r2SCAN+SOC predicts that orthorhombic Cd3HgS3Se (Amm2) has an electron effective mass m* of 0.10 m₀.

GGA-PBEsol predicts that orthorhombic SnHf2SiO8 (Immm) has a direction-averaged hole mass mh (harmonic mean) of 1.579 m₀, a Hill shear modulus of 101.8 GPa, an E_VRH of 265.3 GPa, a polycrystalline Poisson's ratio ν (Hill average) of 0.303 and a vL (polycrystal) of 6.780 km/s.

GGA-PBEsol gives tetragonal TaSi5Mo2Ru4 (I4/mmm) a lowest optical-branch frequency at the BZ center (negative for an imaginary mode) of 93.27 cm⁻¹.

rVV10 gives HBr phase III (Cmc2_1) (at 0.5 gigapascals) a lowest optical-branch frequency at the BZ center (negative for an imaginary mode) of 50.83 cm⁻¹.

GGA-PBEsol predicts that LaSi2 (P63mc) has a ΔHf of -0.52 eV/atom. Experimentally, LaSi2 (I41/amd) has a formation enthalpy of -44.4 kcal/mol, or -0.642 eV/atom (298 K).

LDA predicts that trigonal Re2MoS5Te (P3m1) has a density of states within about 0.2 eV of the Fermi energy of 0.633 states/eV per atom and a largest local spin magnetic moment μ_spin of 0.001 Bohr magnetons.

r²SCAN predicts that orthorhombic ordered AlAs0.25P0.75 (Amm2) has a ρ_calc of 2.719 g/cm³, an average nearest-neighbor distance ⟨dNN⟩ of 2.379 Å, a cell length a of 3.905 Å, a lattice constant b of 7.811 Å, a unit-cell parameter c of 11.04 Å and an average distance from the As site to its 4 nearest neighbors of 2.428 Å.

r²SCAN gives cubic Li2O (Fm-3m) (+1.6% (110) biaxial strain) a strain energy of 2.526 meV/atom and an average in-plane stress (tensile positive) of 3.084 GPa.

DD-RSH-CAM gives rhombohedral Y6WO12 (R-3) (under uniaxial strain of +1.2% in the [0001] direction) a computed minimum vertical band gap of 6.107 eV.

HISS gives B2 NiMn (under uniaxial strain of +3% in the [111] direction) a net magnetization of 2.50 μB per atom.

BLYP predicts that cubic Ag3AsSe4 (P-43m) has a Hill shear modulus of 8.00 GPa, an E_VRH of 22.40 GPa, an elastic tensor component C11 of 43.92 GPa, an elastic tensor component C12 of 34.19 GPa, an elastic tensor component C44 of 11.15 GPa and a polycrystalline Poisson's ratio ν (Hill average) of 0.400.

BEEF-vdW predicts that Ba2ScO3Cl (P4/nmm) has a computed band gap of 3.65 eV.

r2SCAN+D3(BJ) gives monoclinic BiTeS2 (C2) a B0 of 20 GPa.

PBEsol+D3 gives Ca2AgCuP2 (P-6m2) an atomic volume of 18.6 A^3/atom.

GGA-PBEsol gives Ti4O2PSe (P-6m2) a lowest optical-branch frequency at the BZ center (negative for an imaginary mode) of 130.3 cm⁻¹.

r²SCAN gives TiIn (P21/m) (remark: doubtful) a mean Fermi velocity ⟨vF⟩ of 2.548 10⁵ m/s.

HSE06+BSE gives wolframite InTaO4 (P2/c) (+1% (001) biaxial strain) a lowest direct exciton binding energy of 0.514 eV, a lowest dipole-allowed exciton energy of 4.984 eV and an index of refraction n at a wavelength of 589 nm accounting for electron-hole attraction of 2.232.

GGA-PBEsol gives tetragonal SnSi11 (P-4m2) an elastic tensor component C33 of 143.6 GPa, an elastic tensor component C44 of 66.52 GPa, a polycrystalline Poisson's ratio ν (Hill average) of 0.238, an estimated Vickers hardness (empirical correlation) of 8.354 GPa, a vL (polycrystal) of 7.576 km/s and a polycrystalline transverse sound velocity of 4.440 km/s.

HSE predicts that trigonal ZnSiN2 (P3m1) (at 3 gigapascals) has a computed minimum vertical band gap of 2.155 eV.

mBJ gives Li2Ta2SeS3 (P3m1) (-1.5% uniaxial strain along [1-100]) a computed minimum vertical band gap of 1.505 eV.

GGA-PBEsol gives orthorhombic Al3PAsSb (C222) a lowest optical-branch frequency at the BZ center (negative for an imaginary mode) of 70.06 cm⁻¹.

LAK gives trigonal BaMnWO6 (P312) (under uniaxial strain of -2% in the [11-20] direction) a largest local spin magnetic moment μ_spin of 2.877 Bohr magnetons.

M08-HX gives rhombohedral BiGaSb2S6 (R3m) a computed minimum vertical band gap of 3.102 eV.

LDA predicts that trigonal Pb6STe5 (P-3m1) has an elastic tensor component C13 of 38.78 GPa, an elastic tensor component C33 of 74.00 GPa, an elastic tensor component C44 of 51.19 GPa, a polycrystalline Poisson's ratio ν (Hill average) of 0.244, a vL (polycrystal) of 3.284 km/s and a polycrystalline transverse sound velocity of 1.911 km/s.

PET-MAD-S 1.6+D3(BJ) (machine-learned potential) gives tetragonal AgCuHgGeSe4 (I-4) a Hill shear modulus of 15.86 GPa, an E_VRH of 43.48 GPa, an elastic tensor component C11 of 70.26 GPa, an elastic tensor component C12 of 52.04 GPa, an elastic tensor component C13 of 48.81 GPa and an elastic tensor component C33 of 65.36 GPa.

r²SCAN gives SbRuO3 (R3c) an atomic volume of 12.0 A^3/atom.

GGA-PBEsol predicts that CrP (I41md) has a lowest optical-branch frequency at the BZ center (negative for an imaginary mode) of 188.4 cm⁻¹.

PET-MAD-S 1.6 (machine-learned potential) gives Na4BaP2 (R-3m) an elastic tensor component C44 of 17.34 GPa, a polycrystalline Poisson's ratio ν (Hill average) of 0.226, a vL (polycrystal) of 4.638 km/s, a polycrystalline transverse sound velocity of 2.760 km/s and a θD from the mean sound velocity of 310.1 K.

PET-OMat-S (machine-learned potential) predicts that tetragonal LaZr2Ga2 (I4/mmm) has an atomic volume of 23.8 A^3/atom.

LDA gives tetragonal Al2PtPd (P4/mmm) a ΔHf of -0.93 eV/atom.

GGA-PBEsol predicts that D03-ordered Fe3Al (-1% (001) biaxial strain) has a lowest optical-branch frequency at the BZ center (negative for an imaginary mode) of 216.7 cm⁻¹.

LDA predicts that trigonal TiSb2O6F2 (P-3) has a Hill shear modulus of 12.78 GPa, an E_VRH of 34.33 GPa, an elastic tensor component C11 of 65.52 GPa, an elastic tensor component C12 of 27.96 GPa and an elastic tensor component C13 of 23.58 GPa.